Σ3 (55-1)/(117)[1-10] asymmetric tilt grain boundary in fcc Cu, tensile loading along the GB normal, 0 K, lateral cell constrained, 53 sites, minimum in-plane width 2.5 Å, GBs 13 Å apart, E_cut = 450 eV, strain referred to the clean bicrystal length by r2SCAN (remark: a rearranged structure's, as its atoms slid first) -> bond length of the Cu–Cu neighbors most stretched under load at peak stress 4.75 Å, radius of the largest void at peak stress, measured to the nearest nucleus 2.4 Å, peak sideways sliding between neighbouring atoms at σ_max 1.4 Å